Simulation summary

With DFT (PBEsol), we obtain for hexagonal Ga5 Ir1 Ta3 [P-62m, hexagonal] a lowest optical phonon at the zone centre (negative if imaginary) of 71.33 cm⁻¹.
Calculations on trigonal Br6 Cs1 Hg1 Sc1 [P312, trigonal] (at 1 gigapascals) with evGW0@r2SCAN yield a theoretical smallest direct gap of 4.515 eV.
With rVV10, we obtain for trigonal Bi1 F4 Se4 Y3 [P3m1, trigonal] a hole mass (harmonic mean over directions) of 0.631 m_e, a shear modulus (Hill average) of 33.62 GPa, a Young's modulus (Hill average) of 87.14 GPa, an elastic constant C11 of 145.5 GPa, an elastic constant C12 of 79.33 GPa and an elastic constant C13 of 35.27 GPa.
With hybrid DFT (HSE06), we obtain for orthorhombic Al1 Si1 Y1 Zn2 [Imm2, orthorhombic] a volume of 17.8 Å³/atom.
Calculations on In4GaAsSb4 [R3m] (at 4.5 GPa) with DFT (PBEsol) yield a volume of 29.6 Å³/atom.
With hybrid DFT (HSE06), we obtain for orthorhombic Nb5 Ni1 [Cmmm, orthorhombic] ((001)-plane biaxial strain: +1%) a density of states within about 0.2 eV of the Fermi level of 0.712 states/eV per atom, an energy relative to the unstrained cell of 3.391 meV/atom and a mean in-plane stress, positive in tension of 3.191 GPa.
Calculations on orthorhombic NiGe (under biaxial strain of +1.6% in the (010) plane, other dimensions fixed) with hybrid DFT (HSE06) yield a theoretical band gap of 0.00 eV.
With PET-OMat-S (machine-learned potential), we obtain for InBNAs [R3m] (remark: without LO-TO splitting) a highest zone-center phonon frequency of 918 cm-1.
With hybrid DFT (HSE06), we obtain for monoclinic Mg1 Pb2 Sn1 Te4 [P2/m, monoclinic] a volume of 31.8 Å³/atom.
Calculations on orthorhombic Mg1 O4 Se1 [Pmn2₁, orthorhombic] with DFT-LDA yield a theoretical band gap of 3.29 eV.
With DFT (PBEsol), we obtain for tetragonal C3 Hf2 Ti1 [I4/mmm, tetragonal] a resistivity times mean free path, ρλ (in the basal plane) of 30.45 10⁻¹⁶ Ω m², a resistivity times mean free path, ρλ (along c) of 28.56 10⁻¹⁶ Ω m², a Poisson's ratio (Hill average) of 0.202, a longitudinal speed of sound in a polycrystal of 6.846 km/s, a transverse speed of sound in a polycrystal of 4.182 km/s and an elastic Debye temperature of 608.8 K.
Calculations on rhombohedral Ga1 In2 N5 Y2 [R-3m, rhombohedral] ((10-10)-plane biaxial strain: -2.25%) with CHGNet 0.3.0 (machine-learned potential) (remark: without LO-TO splitting) yield a highest zone-center phonon frequency of 523 cm-1.
With r2SCAN+D3(BJ), we obtain for hexagonal Si1 Sn1 [P-6m2, hexagonal] (at 0.5 gigapascals) a volume of 26.6 Å³/atom.
Calculations on orthorhombic Au1 Pt1 V1 W1 [Pmmm, orthorhombic] (using the VWRhPt cell parameters) with DFT (PBEsol) (remark: without LO-TO splitting) yield a highest zone-center phonon frequency of 257 cm-1.
With r2SCAN+rVV10, we obtain for rhombohedral Cd1 Pb4 S4 Se1 [R3m, rhombohedral] a volume of 25.4 Å³/atom.
With DFT (PBEsol), we obtain for tetragonal Bi1 Ni6 V1 [P4/mmm, tetragonal] ((001)-plane biaxial strain: -1%) an energy relative to the unstrained cell of 1.846 meV/atom and a mean in-plane stress, positive in tension of -2.594 GPa.